[r2SCAN+SOC] AuSn4Sb3 [Pmn2_1], lithium substituting for tin (site 1 of 3), 1 in 16 (remark: doubtful: it includes the strain energy of another functional's geometry): energy of substitution = -0.80 eV
[r2SCAN meta-GGA] NaFeS2O8 [C2/m], Mn substituting for Fe, 1 in 4 (remark: not the ground state): energy of substitution = -0.88 eV
[DFT (PBEsol)] Ag3PSe4 [Pmn21], Au substituting for Ag (site 2 of 2), 1 in 12: energy of substitution = 0.31 eV
[r2SCAN+rVV10] TiAg2Al9 [P4/mmm], magnesium substituting for silver, 1 in 8 (remark: doubtful: it includes the strain energy of another functional's geometry): energy of substitution = -0.35 eV
[HSE06 hybrid DFT] α-NiMoO4, platinum substituting for nickel (site 2 of 2), 1 in 4 (remark: doubtful: it includes the strain energy of another functional's geometry): energy of substitution = 4.00 eV
[PET-MAD-S 1.6 (machine-learned potential)] NiAs-type CoSb, gallium substituting for antimony, 1 in 16: energy of substitution = 0.52 eV
[HSE06 hybrid DFT] Hg4ZnSeTe4 [I-4], gallium substituting for mercury, 1 in 12 (remark: doubtful: it includes the strain energy of another functional's geometry): energy of substitution = 0.34 eV
[optPBE-vdW] Ge3N4 [P31c], chromium substituting for germanium (site 2 of 2), 1 in 12 (remark: doubtful: it includes the strain energy of another functional's geometry): energy of substitution = -0.05 eV